Computed values

HfZrO4 (space group Pc), Sr on Hf's site next to Ti on Hf's site, polar orthorhombic phase, Hf and Zr in alternate (001) planes, charge -1, spin 1/2, about C1 symmetry, nucleus: Hf with 7 O at 2.03 to 2.27 Å, 2.08 Å from the atom with the most spin by r2SCAN on HSE06 geometries (remark: this charge is never the stable one) -> net spin on the atom (in its Voronoi cell) -0.013 electrons
hexagonal La2O3 (space group P-3m1), F on O's site next to a vacancy of O, charge -1, spin 1, on the O site with 6 La at a mean 2.73 Å and the O site with 4 La at a mean 2.39 Å, about Cs symmetry, nucleus: La with 5 O at 2.31 to 2.84 Å and 1 F at 2.95 Å, 3.81 Å from the atom with the most spin, mean of 2 alike by r2SCAN on HSE06 geometries -> net spin on the atom (in its Voronoi cell) 0.159 electrons
wurtzite GaN, Ge_Ga–Mn_Ga, charge 0, spin 5/2, about C1 symmetry, nucleus: Mn with 4 N at 2.06 to 2.11 Å, part of the defect and with the most spin by HSE -> net spin on the atom (in its Voronoi cell) 4.569 electrons, net s spin on the atom (in its PAW sphere) 0.028 electrons, net p spin on the atom (in its PAW sphere) 0.071 electrons, net d spin on the atom (in its PAW sphere) 4.305 electrons
monoclinic ZrO2, Sc_Zr–H_i, charge -1, spin 1/2, about C1 symmetry, nucleus: Zr with 7 O at 2.04 to 2.29 Å, 3.39 Å from the atom with the most spin by DD-PBE0 on HSE06 geometries (remark: this charge is never the stable one) -> net spin on the atom (in its Voronoi cell) 0.052 electrons
anatase TiO2 (space group No. 141), N_O–Y_Ti, charge +1, spin 1/2, about Cs symmetry, nucleus: N with 1 O at 1.34 Å, 2 Ti at 1.98 to 2.13 Å and 1 Y at 2.42 Å, part of the defect and with the most spin by r2SCAN on HSE06 geometries -> net spin on the atom (in its Voronoi cell) 0.669 electrons
cubic Y2O3 (space group No. 206), Ca_Y–Ca_Y, charge -1, spin 1/2, on the Y site with 6 O at a mean 2.28 Å and the Y site with 6 O at a mean 2.28 Å, about C1 symmetry, nucleus: Y with 6 O at 2.25 to 2.29 Å, 2.29 Å from the atom with the most spin by r2SCAN on HSE06 geometries (remark: this charge is never the stable one) -> net spin on the atom (in its Voronoi cell) -0.012 electrons
diamond cubic Si (space group No. 227), Be_i defect, charge +1, spin 1/2, about D3d symmetry, nucleus: Si with 4 Si at 2.35 to 2.36 Å, 3.56 Å from the atom with the most spin, mean of 6 alike by DD-PBE0 on HSE06 geometries -> net spin on the atom (in its Voronoi cell) 0.021 electrons
HfSiO4 (space group No. 141), N_O–P_Si, charge -1, spin 1/2, about C1 symmetry, nucleus: Si with 4 O at 1.61 to 1.63 Å, 3.65 Å from the atom with the most spin by PBEsol on HSE06 geometries (remark: this charge is never the stable one; not a gapped ground state in this method) -> net spin on the atom (in its Voronoi cell) 0.007 electrons
monoclinic HfO2 (space group No. 14), Nb_Hf–Y_Hf, charge -1, spin 1/2, about C1 symmetry, nucleus: Y with 7 O at 2.17 to 2.36 Å, part of the defect, 3.3 Å from the atom with the most spin by DD-PBE0 on HSE06 geometries -> net spin on the atom (in its Voronoi cell) 0.000 electrons
zinc-blende GaAs, B_Ga–Ga_As, charge -1, spin 1/2, about Cs symmetry, nucleus: Ga with 4 As at 2.46 to 2.47 Å, 6.21 Å from the atom with the most spin, mean of 2 alike by r2SCAN on HSE06 geometries -> net spin on the atom (in its Voronoi cell) 0.024 electrons
β-Si3N4 (space group P63/m), P on Si's site next to Ti on Si's site, charge 0, spin 1/2, about C1 symmetry, nucleus: Si with 4 N at 1.67 to 1.76 Å, 2.95 Å from the atom with the most spin by PBEsol on HSE06 geometries -> net spin on the atom (in its Voronoi cell) 0.007 electrons
zinc-blende GaP (space group No. 216), N_P–Si_Ga, charge 0, spin 1/2, about Cs symmetry, nucleus: Ga with 4 P at 2.35 to 2.42 Å, 4.08 Å from the atom with the most spin by HSE (remark: probably depends on the cell's size) -> net spin on the atom (in its Voronoi cell) 0.014 electrons, net s spin on the atom (in its PAW sphere) 0.005 electrons, net p spin on the atom (in its PAW sphere) 0.005 electrons, net d spin on the atom (in its PAW sphere) 0.002 electrons
sapphire (Al2O3), Mn_Al defect, charge +1, spin 3/2, about C3 symmetry, nucleus: Al with 6 O at 1.85 to 1.97 Å, 3.49 Å from the atom with the most spin, mean of 3 alike by HSE -> net spin on the atom (in its Voronoi cell) 0.001 electrons
4H-SiC (space group No. 186), C_Si–Si_C, 4H polytype, charge +1, spin 1/2, on the hexagonal site of C and the quasi-cubic site of Si, about Cs symmetry, nucleus: Si with 3 C at 1.86 to 1.87 Å and 1 Si at 2.21 Å, 2.21 Å from the atom with the most spin by HSE -> net spin on the atom (in its Voronoi cell) 0.002 electrons, net s spin on the atom (in its PAW sphere) -0.001 electrons, net p spin on the atom (in its PAW sphere) -0.003 electrons, net d spin on the atom (in its PAW sphere) 0.003 electrons
alpha-Ge, S_Ge–V_Ge, at the measured lattice, charge +1, spin 1/2, about Cs symmetry, nucleus: Ge with 3 Ge at 2.47 to 2.54 Å, 3.52 Å from the atom with the most spin, mean of 2 alike by r2SCAN on HSE06 geometries (remark: probably depends on the cell's size; sensitive to the k-mesh) -> net spin on the atom (in its Voronoi cell) 0.045 electrons
Si2N2O (space group No. 36), vanadium-on-silicon substitution, charge -2, spin 3/2, about C1 symmetry, nucleus: Si with 1 O at 1.63 Å and 3 N at 1.63 to 1.75 Å, 3.06 Å from the atom with the most spin by PBEsol on HSE06 geometries -> net spin on the atom (in its Voronoi cell) 0.020 electrons
cubic InP (space group No. 216), Ga_P defect, charge 0, spin 1, about C3v symmetry, nucleus: In with 4 P at 2.56 Å, 4.92 Å from the atom with the most spin, mean of 3 alike by PBEsol on HSE06 geometries (remark: the ground state is unsure) -> net spin on the atom (in its Voronoi cell) -0.001 electrons
wurtzite AlN (space group No. 186), Zr_Al–H_i, charge -1, spin 1/2, about Cs symmetry, nucleus: Al with 4 N at 1.83 to 1.91 Å, 5.31 Å from the atom with the most spin by DD-PBE0 on HSE06 geometries -> net spin on the atom (in its Voronoi cell) 0.005 electrons
rutile SnO2, Cr_Sn defect, charge -1, spin 3/2, about D2h symmetry, nucleus: Cr with 6 O at 2.02 to 2.03 Å, part of the defect and with the most spin by r2SCAN on HSE06 geometries -> net spin on the atom (in its Voronoi cell) 2.831 electrons
wurtzite ZnO, Ir_Zn defect, charge +2, spin 1/2, about Cs symmetry, nucleus: Ir with 5 O at 1.92 to 2.07 Å, part of the defect and with the most spin by DD-PBE0 on HSE06 geometries (remark: sensitive to the k-mesh) -> net spin on the atom (in its Voronoi cell) 0.636 electrons
ZrSiO4 (space group No. 141), Al_Si–H_i, charge -1, spin 1/2, about C1 symmetry, nucleus: O with 1 Si at 1.60 Å and 2 Zr at 2.19 to 2.20 Å, 2.19 Å from the atom with the most spin by r2SCAN on HSE06 geometries (remark: this charge is never the stable one) -> net spin on the atom (in its Voronoi cell) 0.038 electrons
zinc-blende SiGe, Sn_Ge–H_i, an ordered alloy, charge 0, spin 1/2, about C3v symmetry, nucleus: Sn with 4 Si at 2.55 to 2.85 Å, part of the defect and with the most spin by HSE (remark: this charge is never the stable one; sensitive to the k-mesh) -> net spin on the atom (in its Voronoi cell) 0.262 electrons, net s spin on the atom (in its PAW sphere) 0.036 electrons, net p spin on the atom (in its PAW sphere) 0.150 electrons